First-principles data

a fit to the RPA's screening (on r2SCAN's bands) predicts that Ag4SiSe4 in I-4 has an inverse range of the screening of 1.27 Å⁻¹.
a fit to the RPA's screening (on r2SCAN's bands) predicts that tristrontium aluminate in I4/mmm, no. 139 has an inverse range of the screening of 1.44 Å⁻¹.
a fit to the RPA's screening (on r2SCAN's bands) predicts that As₃Sr₂Zn₂ in C2/m, no. 12 has an inverse range of the screening of 1.21 Å⁻¹.
a fit to the RPA's screening (on r2SCAN's bands) predicts that Al₂InP₃ in Cc, no. 9 has an inverse range of the screening of 1.20 Å⁻¹.
a fit to the RPA's screening (on r2SCAN's bands) predicts that SrCdO2 in Pnma has an inverse range of the screening of 1.38 Å⁻¹.
a fit to the RPA's screening (on r2SCAN's bands) predicts that tungsten hexaazide in P3̄, no. 147 has an inverse range of the screening of 1.24 Å⁻¹.
a fit to the RPA's screening (on r2SCAN's bands) predicts that La2Sn2O7 in Fd-3m has an inverse range of the screening of 1.42 Å⁻¹.
a fit to the RPA's screening (on r2SCAN's bands) gives In4SiO8 in C2/m an inverse range of the screening of 1.37 Å⁻¹.
a fit to the RPA's screening (on r2SCAN's bands) gives Cd₄MgTe₅ in I4̄m2, no. 119 an inverse range of the screening of 1.12 Å⁻¹.
a fit to the RPA's screening (on r2SCAN's bands) gives ε-silver vanadium oxide an inverse range of the screening of 1.38 Å⁻¹.
a fit to the RPA's screening (on r2SCAN's bands) predicts that Ba₂BiInSe₅ in Cmc2₁, no. 36 has an inverse range of the screening of 1.19 Å⁻¹.
a fit to the RPA's screening (on r2SCAN's bands) gives Ca3AlAs3 in Pnma an inverse range of the screening of 1.19 Å⁻¹.
a fit to the RPA's screening (on r2SCAN's bands) gives wolframite indium tantalate in P2/c, no. 13 an inverse range of the screening of 1.44 Å⁻¹.
a fit to the RPA's screening (on r2SCAN's bands) gives Ge₄Se₃Te in Pmn2₁, no. 31 an inverse range of the screening of 1.22 Å⁻¹.
a fit to the RPA's screening (on r2SCAN's bands) gives Cd₅OS₄ in I4̄m2, no. 119 an inverse range of the screening of 1.23 Å⁻¹.
a fit to the RPA's screening (on r2SCAN's bands) predicts that AsSSc in Pnma, no. 62 has an inverse range of the screening of 1.30 Å⁻¹.
a fit to the RPA's screening (on r2SCAN's bands) predicts that NaYP2O7 in P21 has an inverse range of the screening of 1.37 Å⁻¹.
a fit to the RPA's screening (on r2SCAN's bands) predicts that InNa₄O₂₄Sc₃Si₈ in P2, no. 3 has an inverse range of the screening of 1.41 Å⁻¹.
a fit to the RPA's screening (on r2SCAN's bands) gives Bi₃LuO₆ in R3̄, no. 148 an inverse range of the screening of 1.29 Å⁻¹.
a fit to the RPA's screening (on r2SCAN's bands) predicts that Mg4Te3S in Pmm2 has an inverse range of the screening of 1.11 Å⁻¹.
a fit to the RPA's screening (on r2SCAN's bands) predicts that K₄O₁₂Zr₅ in P3̄m1, no. 164 has an inverse range of the screening of 1.38 Å⁻¹.
a fit to the RPA's screening (on r2SCAN's bands) gives cubic double perovskite barium magnesium tungstate an inverse range of the screening of 1.44 Å⁻¹.
a fit to the RPA's screening (on r2SCAN's bands) predicts that Ag₂GeMgS₄ in I4̄, no. 82 has an inverse range of the screening of 1.24 Å⁻¹.
a fit to the RPA's screening (on r2SCAN's bands) predicts that YTa3O9 in P21/m has an inverse range of the screening of 1.39 Å⁻¹.